Computed values

Cu(hfac)2 adsorbed on Al-terminated θ-CuAl2(001) precovered with 10.9 H per nm², 1.83 nm² cell, hfac: hexafluoroacetylacetonate
functional: rev-vdW-DF2
remark: the surface itself rearranges; the layer rearranges into a higher form than its reference, and a lower one may exist; it may split as it lands
minimum adsorbate–surface Cu–Al distance: 2.38 Å
nearest-neighbor distance from adsorbate Cu to surface Cu: 2.54 Å
minimum adsorbate–surface O–Al distance: 1.75 Å
minimum adsorbate–surface C–Al distance: 2.08 Å
minimum adsorbate–surface F–Al distance: 2.25 Å
maximum Cu–O bond distance in the adsorbate: 2.18 Å